Simulation summary

compound, space group, case, theory, remark, result
InF2, #15, -, r²SCAN, -, max. phonon frequency 540 cm^-1; first moment of the normalized phonon density of states 210 cm^-1; Debye temperature from the mean phonon frequency 402 K; width of the largest phonon bandgap 22 cm^-1; zero-point vibrational energy (ZPVE) 39.0 meV per atom; specific heat at constant volume at 298 K 0.438 J/g·K
Sr3Al3NbSi2O14, #150, electron carriers, r²SCAN with spin–orbit coupling, "The electrons are so heavy that they may hop rather than move in bands, which the calculation assumes", thermoelectric power (TEP) at 900 K with doping of 1e+18 per cubic centimetre -816 uV/K; thermoelectric power (TEP) at 900 K with doping of 1e+19 per cubic centimetre -618 uV/K; thermoelectric power (TEP) at 900 K with doping of 1e+20 per cubic centimetre -419 uV/K; thermoelectric power (TEP) at 900 K with doping of 1e+21 per cubic centimetre -216 uV/K
Cs2Ag2PaTe4, C2/m, at 300 K, r²SCAN+rVV10, -, phonon thermal conductivity (κ_ph) 0.55 W/m-K; isotopically pure lattice thermal conductivity 0.55 W/m-K; κ_ph with boundary scattering for 100 nm grains 0.45 W/m-K; lattice thermal diffusivity 0.48 mm²/s; isochoric heat capacity Cv 1.15 MJ/(m³ K); C_v-weighted anharmonic phonon linewidth as % of frequency 5.5
Ge2Ta2O7, #36, valence-band holes, HSE06 with spin–orbit coupling, -, thermoelectric power (TEP) at 600 K with doping of 1e+18 per cubic centimetre 678 uV/K; thermoelectric power (TEP) at 600 K with doping of 1e+19 per cubic centimetre 480 uV/K; thermoelectric power (TEP) at 600 K with doping of 1e+20 per cubic centimetre 284 uV/K; thermoelectric power (TEP) at 600 K with doping of 1e+21 per cubic centimetre 124 uV/K
CrB-type ScSi, -, temp. 600 K, r²SCAN, "metallic, and in good metals electrons carry most of the heat; by r2SCAN, their part is 41 W/(m K) at 300 K; the lattice part leaves out scattering by electrons, so may be too high", phonon thermal conductivity (κ_ph) 14 W/m-K; isotopically pure lattice thermal conductivity 14 W/m-K; κ_ph with boundary scattering for 100 nm grains 10 W/m-K; lattice thermal diffusivity 6.1 mm²/s; isochoric heat capacity Cv 2.21 MJ/(m³ K); C_v-weighted anharmonic phonon linewidth as % of frequency 1.0
keatite (SiO2), -, "O 1s core-level photoemission, reference: IrO2, in space group 136", r²SCAN, -, binding energy with respect to the top of the valence band 529.56 eV; core-level shift (CLS) -0.44 eV; core-level shift excluding final-state screening -3.93 eV; final-state contribution to the core-level shift 3.49 eV
SrLaAsTe, #160, -, r²SCAN+rVV10, -, first moment of the normalized strontium partial phonon density of states 112 cm^-1; first moment of the normalized lanthanum partial phonon density of states 106 cm^-1; first moment of the normalized arsenic partial phonon density of states 136 cm^-1; first moment of the normalized tellurium partial phonon density of states 95 cm^-1
Na2ZnCl4, #62, temp. 300 K, r²SCAN, -, lattice thermal conductivity along the a axis 0.75 W/m-K; lattice thermal conductivity along [010] 0.99 W/m-K; lattice thermal conductivity along the c axis 1.3 W/m-K
LaYTe3, #63, -, r²SCAN+rVV10 and r²SCAN, -, Fröhlich polaron constant α of conduction electrons 1.10; polaron binding energy for electrons 22 meV; e⁻ polaron eff. mass 0.71 m0; α_h 0.952; binding energy E_pol of a hole polaron 20 meV; hole polaron effective mass 0.51 m0
BaSi2P2, #105, -, r²SCAN, -, heat of formation -0.71 eV/atom
In4Sn3O12, P1, -, r²SCAN, -, maximum longitudinal piezoelectric modulus e 0.45 C m⁻²; maximum longitudinal piezoelectric strain coefficient 3.6 pC/N; maximum shear piezoelectric response d_shear 6.5 pC/N; absolute value of the hydrostatic piezoelectric charge coefficient 0.8 pC/N; largest longitudinal piezoelectric voltage constant 23.1 mV m/N; maximum thickness-mode electromechanical coupling coefficient k_t² 0.5 %
CoPdPt2O6, #65, temp. 600 K, r²SCAN+U, -, phonon frequency below which 50% of the heat is carried for a grain size of 100 nm 123 cm^-1; phonon frequency below which 90% of the heat is carried for a grain size of 100 nm 389 cm^-1